Calculated properties

1. single Sc_Si defect 4.4 Å beneath the Si-terminated (111) surface of C54-TiSi$_2$, lattice constants ordered a < b < c: RPBE on rescaled rev-vdW-DF2 geometries (remark: the same calculation in rev-vdW-DF2 missed its lab check on pure metals; the clean surface is partly reconstructed) substitution energy of Sc for Si relative to bulk Sc and bulk Si 1.01 eV
2. SrHg (space group Pm-3m): PBEsol unit-cell parameter a 3.920 Å; vs measured: a = 3.922 Å (cubic)
3. CH$_3$Cl adsorbed on silanol-terminated α-cristobalite SiO$_2$(101), 4.9 single (non-geminal) silanols per nm², associative (non-dissociative) adsorption at 0.61 nm⁻²: rev-vdW-DF2//r2SCAN+rVV10 (remark: the same calculation in r2SCAN+rVV10 missed its lab check) adsorbate binding energy E$_b$ (more negative = stronger binding) -0.37 eV
4. slab of orthorhombic Hf$_{0.5}$Zr$_{0.5}$O$_2$ between the (001) faces of two tungsten electrodes, W atom (bonded to 13 W at 2.59 to 3.26 Å; 1.4 Å into the electrode from the electrode's outer plane that the polarization points towards) in a stack: r2SCAN ΔSCF (remark: atoms' shifts narrowly missed their lab check; one small model of the interface) W 4f7/2 XPS peak position in binding energy (E$_F$ = 0, calibrated to one measured peak) 30.87 eV, W 4f BE shift vs. the electrode-interior average -0.09 eV
5. gas-phase dissociation GeCl3(StBu) → GeCl3 + StBu: r2SCAN-D4//ωB97X-D3(BJ) (remark: not checked against measurements) dissociation energy at 0 K 2.92 eV
6. abstraction GeCl$_2$(g) + CH$_3$(g) → GeCl(g) + CH$_3$Cl(g): r2SCAN-D4 on a saddle from the learned potential OrbMol-v2 (remark: not checked against measurements; DFT didn't confirm this saddle) E$_{elec}$(TS) − E$_{elec}$(separated reactants) on the doublet surface 63.1 kJ mol⁻¹
7. 3C-SiC (space group F-43m), interstitial N, 3C polytype, charge 0, spin 1/2, about C2v symmetry, nucleus: Si with 4 C at 1.88 to 1.89 Å, 3.1 Å from the atom with the most spin, mean of 2 alike: PBEsol on HSE06 geometries local spin population from Voronoi analysis 0.001 electrons
8. one Ir atom on free-standing monolayer 1T-PtS2 with one S vacancy in the upper face: HSE06+rVV10 on r2SCAN+rVV10 geometries (remark: not checked against measurements; from below, a trap on the path costs more to leave) through-sheet diffusion barrier from above, starting at the landing site 2.58 eV, energy barrier for penetration through the sheet from below, measured from the landing site 0.80 eV
9. a-InGaZnO (In:Ga:Zn = 2:2:1), In atom (bonded to 5 O; to 4 O without the defect; 2.64 Å from the defect) at interstitial H (charge -1; as a hydroxyl; nearest metals In at 2.6 Å, In at 2.6 Å, In at 2.7 Å, Ga at 2.8 Å and In at 2.8 Å): HSE06 on r2SCAN geometries (remark: such values missed their lab check, which had only other elements; a learned potential made the glass; it may ionize in a larger cell; metals trap two of the electrons, and in HSE06 such forms are almost never as stable as charge +1) ¹¹⁵In nuclear quadrupole coupling constant (C_Q) -340 MHz
10. InGaZnO$_4$ in the amorphous phase, O atom (of a hydroxyl; neighbours Ga at 1.84 Å (which has 5 O), Zn at 2.00 Å (5 O); H at 0.995 Å; 1.0 Å from the defect) at interstitial H (charge -1; as a hydroxyl; nearest metals Zn at 2.3 Å, Ga at 2.5 Å, Zn at 2.8 Å, Ga at 2.9 Å and Ga at 3.2 Å): r²SCAN (remark: such values missed their lab check; a learned potential made the glass; it may ionize in a larger cell; metals trap two of the electrons, and in HSE06 such forms are almost never as stable as charge +1; includes a lasting rearrangement of the glass) C_Q (e²qQ/h) of ¹⁷O 5.84 MHz, η$_Q$ 0.68
11. vacuum-separated Hf$_{0.5}$Zr$_{0.5}$O$_2$ (011) slab containing 8 cation planes and constructed from the non-centrosymmetric orthorhombic structure (space group Pca2_1), polar axis c, Hf and Zr in alternate planes, at -1.5% biaxial strain, with 1 × (OH⁻ added on the positive face and H⁺ added on the negative face) per 36 Å² cell: r2SCAN+rVV10 (remark: not checked against measurements) mean Bader charge of the cations in cation layer 7 from the face the polarization points toward 2.68 e, mean Bader charge of the cations in cation layer 8 from the face the polarization points toward 2.62 e
12. all-amorphous HfO$_2$-on-InGaZn$_4$O$_7$ stack, Zn atom (bonded to 5 O at 2.04 to 2.17 Å; 1.7 Å into the amorphous HfO2 from the interface) in a stack: PBEsol ΔSCF on HSE06 geometries (remark: atoms' shifts narrowly missed their lab check; one small model of the interface; includes this model's interface dipole) Zn 2p core-level shift with respect to the mean binding energy in the a-InGaZn$_4$O$_7$ interior -0.14 eV, ΔE$_B$(Zn 2p, initial state) relative to the amorphous InGaZn$_4$O$_7$ interior mean -0.28 eV, core-hole screening contribution to the Zn 2p shift with respect to the average line in the interior of the amorphous InGaZn$_4$O$_7$ 0.14 eV
13. HfO$_2$:Pb (Pca2₁, 6.25% cation-site substitution, 3.12% of O sites vacant for charge balance), zero external stress, random alloy modelled by one Hf$_{30}$Pb$_2$O$_{62}$ SQS: r2SCAN+rVV10 ⟨Z*⟩ of Pb 3.36 e, ⟨Z*⟩ of Hf 5.21 e, ⟨Z*⟩ of O -2.63 e
14. BFCl$_2$ → BFCl + Cl (gas phase): PBE0-D3(BJ)//ωB97X-D3(BJ) (remark: not checked against measurements) dissociation energy at 0 K 5.10 eV
15. H$_2$O(ads) on TaSi$_2$(10-12) with Si termination: detailed balance with unit sticking on r2SCAN+rVV10//rev-vdW-DF2 (remark: the same calculation in rev-vdW-DF2 missed its lab check on binding energies) log10 k$_{des}$(200 °C) in s⁻¹ 10.2, log10 k$_{des}$(300 °C) in s⁻¹ 11.0, log10 k$_{des}$(400 °C) in s⁻¹ 11.5
16. Cu_4 on clean TiN(100), best structure from the search, no reaction with the substrate: RPBE (remark: the same calculation in r2SCAN+rVV10 missed its lab check) energy gain per atom on clustering of isolated adatoms (positive if clustering is favourable) 0.65 eV, adatom detachment energy (one atom, final state an isolated adatom) 1.06 eV, formation energy per atom with respect to bulk metal 1.09 eV, E$_b$/n relative to isolated gas-phase atoms (positive = bound) 1.95 eV, fragmentation energy into adsorbed clusters of 2 and 2 atoms 1.12 eV
17. clean W(110) surface, (cyclopentadienyl)tris(dimethylamido)hafnium adsorbed on a full inhibitor layer of trimethoxy(phenyl)silane (bound by SiPh(OMe)3 → SiC9H13O3* + ½ H2; 1.3 per nm²), simulation cell cross-section 1.48 nm²: transition-state theory on r2SCAN+rVV10 (remark: not checked against measurements; with estimated vibrations) k$_B$ T² d ln k$_{des}$/dT for molecular desorption at 250 °C 1.07 eV, base-10 logarithm of the Arrhenius A factor for non-dissociative desorption in s⁻¹ at 250 °C 19.1, log10 of the molecular desorption rate constant in s⁻¹ at 150 °C 6.4, log10 of the molecular desorption rate constant in s⁻¹ at 250 °C 8.8, log10 of the molecular desorption rate constant in s⁻¹ at 350 °C 10.5
18. single Ga atom on freestanding 1T-HfS$_2$ monolayer with two S vacancies at nearest sites on opposite faces, as-landed position, N$_{sheet}$ = 46 with PBC: HSE06+rVV10 on r2SCAN+rVV10 geometries (remark: the spin state depends on the k-mesh) E$_{HOMO}$ vs. vacuum level on the side with the atom -4.97 eV, lowest unoccupied level relative to vacuum on the atom side -4.69 eV
19. gas-phase reaction Pt(CH3)2(CO)2 → Pt(CH3)(CO)2 + CH3: a collision-limit estimate on r2SCAN-D4//PBE0-D3(BJ) with Lindemann falloff (remark: not checked against measurements) log10 of the upper limit to the rate constant in s⁻¹ at 300 °C in 100 Pa of N$_2$ -4.0
20. S_Se in free-standing monolayer InSe: HSE06 (remark: the defect holds the carrier little better than the perfect sheet does; such values missed their lab check) (2+/+) double donor level above the valence band -0.63 eV, (2+/+) double donor level below the conduction band 2.90 eV, defect level ε(+2/+1) with respect to the vacuum level -7.07 eV, (+/0) donor level above the valence band -0.24 eV, donor ionization energy (+/0) 2.51 eV, defect level ε(+1/0) with respect to the vacuum level -6.67 eV
21. a-InGaZnO (In:Ga:Zn = 10:1:1), O atom (bonded to 3 In at 2.08 to 2.20 Å), sample 1, generated by quenching, no defect introduced: LAK on r2SCAN geometries (remark: such values missed their lab check; a learned potential made the glass; the sign means little, as η is near 1) C_Q (e²qQ/h) of ¹⁷O -5.53 MHz
22. NH$_2$/NH-terminated β-Si$_3$N$_4$(0001) (6.0 NH$_2$/nm², 6.0 NH/nm²), etch step (*N)2GeF2 + H2O(g) → (*N)GeF2(OH) + *NH (H2O breaking the Ge-N back bond; once the site has reacted with 1 HF; Ge in place of the reacting Si atom; the site also has a dative bond to *NH2), supercell cross-section 1.50 nm²: RPBE//r2SCAN+rVV10 (remark: not checked against measurements; other bonds change too) reaction energy E$_{rxn}$ of product formation at the best site located, referenced to infinitely separated reactants -0.44 eV
23. gallium nitride, Li$_{Ga}$ center, charge -1, spin 1/2, about C3v symmetry, nucleus: N with 4 Ga at 1.95 to 1.96 Å, 2.98 Å from the atom with the most spin, mean of 3 alike: DD-PBE0 on HSE06 geometries ¹⁴N isotropic hyperfine coupling constant 3.67 MHz, axial part b of the ¹⁴N hyperfine interaction (A∥ = a$_{iso}$ + 2b) 2.58 MHz, quadrupolar coupling constant C$_Q$ for nitrogen-14 0.22 MHz, local spin population from Voronoi analysis 0.045 electrons
24. cubic diamond (carbon), diffusion of the As$_{C}$-V$_{C}$ complex, path: the lowest for long-range travel, charge -1: r²SCAN (remark: depends on the cell's size; a rival form or path lies close; this method missed its lab check) volume of migration, defined as +∂E$_m$/∂p 4.9 Å3, strain derivative of the migration barrier for biaxial strain in the (001) plane (tensile positive), minimum over orientations -438 meV/%, highest slope of migration energy vs. tensile biaxial strain in the (001) plane among hop orientations 144 meV/%, lower limit over orientations of the slope of hopping barrier versus tensile strain, uniaxial loading along [110] -289 meV/%, largest (most positive) strain coefficient of the migration energy among orientations, under uniaxial tension along [110] 337 meV/%